We ran transition-state theory on r²SCAN+rVV10 on the reaction O-Ge(OEt)3* + H2O → O-Ge(OH)(OEt)2* + EtOH (co-reactant's ligand exchange; following O-H* + Ge(OEt)4 → O-Ge(OEt)3* + EtOH; the grafted Ge is bonded to one O of the surface) on α-cristobalite SiO2(101) with 4.9 single silanols per nm² (1.63 nm² cell) (remark: this method missed its lab check on barriers; a higher saddle may lie on the way; the products lie above the transition state) and found that its common logarithm of the reaction rate in s⁻¹ per open site under 1 Torr of reactant gas at 100 °C is 0.6, its common logarithm of the reaction rate in s⁻¹ per open site under 1 Torr of reactant gas at 200 °C is 0.6, its common logarithm of the reaction rate in s⁻¹ per open site under 1 Torr of reactant gas at 300 °C is 0.6, its common logarithm of the reaction rate in s⁻¹ per open site under 1 Torr of reactant gas at 400 °C is 0.6, its log10(kf/s⁻¹) at 100 °C starting from the adsorbed pre-reaction complex is 2.3 and its log10(kf/s⁻¹) at 200 °C starting from the adsorbed pre-reaction complex is 4.3. When one impact of a neutral 50 eV Kr atom on bare monoclinic HfO2(-111) (incident along the normal, aimed at a point 0.1 Å from the highest Hf atom, on a line that passes 1.69 Å from O at the top and 0.10 Å from Hf 0.9 Å below the top, slab at 0 K, depths below the host's highest atom, negative above it) is calculated with r²SCAN molecular dynamics (remark: one trajectory, not a mean), the slab kinetic energy at 1.2 fs is 0.00 eV, the slab kinetic energy at 7.3 fs is 0.00 eV, the slab kinetic energy at 13.3 fs is 0.00 eV, the slab kinetic energy at 19.4 fs is 0.04 eV, the slab kinetic energy at 25.7 fs is 0.45 eV and the slab kinetic energy at 33.2 fs is 11.21 eV.